Compound	Symmetry	Theory	Permittivity at 633 nm (ε1)	Permittivity at 633 nm (ε2)
Y₂AuO₂	I4/mmm, #139	r²SCAN	0.79	1.4
Sc₂Zn₅In	Cmcm, #63	r²SCAN	-6.7	15
Ta₂NbAl₂	P4/mbm, #127	r²SCAN	4.6	18
YbAu₂Si₂	I4/mmm, #139	r²SCAN	2.9	12
Sc₃RhGa₂AlSn₂	Amm2, #38	r²SCAN	6.2	22
Y2MgCu2	Cmmm	r²SCAN	-5.4	12
Ba₂In₂Ge	C2/m, #12	r²SCAN	3.4	14
Sr₃PdSn₃Bi₂	P6̄2m, #189	r2SCAN+rVV10	1.7	14
Pd5AuAl	P4/mmm	r²SCAN	-6.0	17
LaIrGeO	P4/nmm, #129	r²SCAN	14	19
Y2PtAg	Pmc21	r²SCAN	-4.5	12
Pt₃AgGa₂	P4/mmm, #123	r²SCAN	-3.0	14
InGa₂Sn₂	P4/mbm, #127	r²SCAN	-43	26
La₃Ga₄Ge₄	Immm, #71	r²SCAN	-6.7	20
La₂Cu₂In	P4/mbm, #127	r²SCAN	-1.1	16
Ca₂Ir₂Sb	C2/c, #15	r²SCAN	4.8	14
Ni₉CuZn₂	P4/mmm, #123	r²SCAN	-11	18
SrMg₃In	P2₁/m, #11	r²SCAN	-8.1	26
LaRh2As	Cmcm	r²SCAN	4.9	18
Y3Zn2Ga	P4/mmm	r²SCAN	1.1	20
BaPtZn₂Ge	I4mm, #107	r²SCAN	1.4	22
Y3PtGe3	C2/m	r²SCAN	6.0	14
SrNi₃Ga₂	P6/mmm, #191	r²SCAN	-9.3	9.6
Ti₂Ir₅Ge	Pbam, #55	r²SCAN	27	32